Simulation summary

formula & method & remark & result \\
\hline
PtTeS/SnS$_{2}$ vdW heterojunction & r²SCAN+rVV10 with HSE06 band edges & - & barrier height for electrons going from SnS$_{2}$ to PtTeS -0.301 eV \\
Ru$_{3}$Pb/HfO$_{2}$ & DFT-r2SCAN & a learned potential made the glass; this method failed a lab check: effective work function on HfO₂ & effective metal work function 4.393 eV \\
Fd-3m LaRh2(110) on Pnma CaZrO3(100) & r²SCAN+rVV10 & - & shortest interatomic distance across the interface 2.19 Å; dipole potential step across the interface 0.72 eV \\
CuAlTe$_{2}$(110)/SrSiO$_{3}$(100) interface & r²SCAN+rVV10 with HSE06 band edges & - & barrier height for holes going from CuAlTe$_{2}$ to SrSiO$_{3}$ 3.35 eV; barrier height for electrons going from SrSiO$_{3}$ to CuAlTe$_{2}$ -1.00 eV \\
CaMg2 on diamond(111) & r²SCAN with HSE06 band edges & this method failed its lab check & n-type SBH 4.04 eV; p-type SBH 1.26 eV \\
Ba$_{3}$V$_{2}$O$_{8}$(0001) on top of Al$_{5}$C$_{3}$N(0001) & r²SCAN+rVV10 & - & work of interfacial separation 0.58 J m-2; shortest interatomic distance across the interface 1.98 Å; dipole potential step across the interface -2.55 eV \\
Ti$_{3}$Ge(110) on top of hexagonal CdSe(11$\bar{2}$0) & r²SCAN+rVV10 & - & shortest interatomic distance across the interface 2.51 Å; dipole potential step across the interface -0.85 eV \\
TiRu(111) on top of Na$_{3}$P(0001) & r²SCAN+rVV10 & - & shortest interatomic distance across the interface 2.33 Å; dipole potential step across the interface 2.77 eV \\
InPb/ZrO$_{2}$ & r²SCAN with HSE06 band edges & a learned potential made the glass; doubtful & p-type SBH 3.878 eV \\
HfSeS/MoSi$_{2}$N$_{4}$ vdW heterojunction & r²SCAN+rVV10 & - & interfacial binding energy (E$_{b}$) 16.77 meV Å⁻²; d$_{interlayer}$ 3.319 Å; interlayer dipole step 0.094 eV \\
CaNb$_{2}$O$_{4}$(100)/BaSnO$_{3}$(100) interface & r²SCAN+rVV10 with HSE06 band edges & - & barrier height for holes going from CaNb$_{2}$O$_{4}$ to BaSnO$_{3}$ 3.03 eV; barrier height for electrons going from BaSnO$_{3}$ to CaNb$_{2}$O$_{4}$ 2.54 eV \\
BeSe(110) on top of Mg$_{2}$Si(110) & r²SCAN+rVV10 & - & work of interfacial separation 0.45 J m-2; shortest interatomic distance across the interface 2.41 Å; dipole potential step across the interface 0.75 eV \\
crystalline HfZrC2 on amorphous Al2O3 with 4.5 O/nm² between them & DFT-r2SCAN & a learned potential made the glass & work function of the metal surface exposed by separating the interface 4.496 eV \\
Gd$_{2}$O$_{3}$(110)/Na$_{2}$S(110) interface & r²SCAN+rVV10 with HSE06 band edges & 4f levels left out & barrier height for holes going from Gd$_{2}$O$_{3}$ to Na$_{2}$S -0.69 eV; barrier height for electrons going from Na$_{2}$S to Gd$_{2}$O$_{3}$ 1.12 eV \\
Sr/β-Ga$_{2}$O$_{3}$(100) Schottky contact & r²SCAN with HSE06 band edges & this method failed its lab check & n-type SBH 0.09 eV; p-type SBH 4.10 eV \\
MoSe$_{2}$/MoS$_{2}$ vdW heterojunction & r²SCAN+rVV10 with HSE06 band edges & this method failed a lab check: barrier for holes & barrier height for holes going from MoS$_{2}$ to MoSe$_{2}$ -0.615 eV \\